DFT results

We ran DD-r²SCANH on Cd$_{2}$HgZnS$_{4}$ (P$\bar{4}$m2) (on the lattice of Cd2HgZnSe4) and found that its computed bandgap is 1.69 eV.

When Ti$_{2}$CoAl$_{3}$ (R$\bar{3}$m) (at 8 GPa) is calculated with LDA, the computed bandgap is 0.00 eV.

When CsBrF$_{6}$ (R$\bar{3}$m) is calculated with HSE06, the computed bandgap is 5.28 eV.

When stannite Cu2ZnGeS4 (I-42m) (-1.5% biaxial strain in the (001) plane, other dimensions held) is calculated with HSE06, the computed bandgap is 1.83 eV. Experiment gives unstrained Cu2ZnGeS4 (stannite, I-42m) a band gap of 2.25 eV (300 K, direct).

We ran r²SCAN+SOC on MgSnTe$_{2}$ (R$\bar{3}$m) (at 2 GPa) and found that its computed bandgap is 0.00 eV.

When Mo$_{4}$Ni$_{3}$ (P6/mmm) is calculated with PBEsol, the computed bandgap is 0.00 eV.

We ran MS-PBEl on Cs2NaGaH6 (Fm-3m) and found that its computed bandgap is 1.55 eV.

When SiSn (P3m1) is calculated with HSE06, the computed bandgap is 0.00 eV.

When In$_{3}$Al$_{2}$AsSb$_{4}$ (R3m) is calculated with r2SCAN (remark: doubtful: the gap is so narrow that the bands may be crossed or inverted), the computed bandgap is 0.08 eV.

When Hf$_{4}$NiZn (Cmmm) (on the lattice of Hf4PdZn) is calculated with HISS, the computed bandgap is 0.00 eV.

We ran HSE06 on Zr$_{3}$SiO$_{8}$ (I$\bar{4}$2m) (on the lattice of Zr3GeO8) and found that its computed bandgap is 5.57 eV.

When In$_{4}$AlN$_{5}$ (R3m) (-4.5% uniaxial strain along [1-100], other dimensions held) is calculated with HSE06, the computed bandgap is 0.97 eV.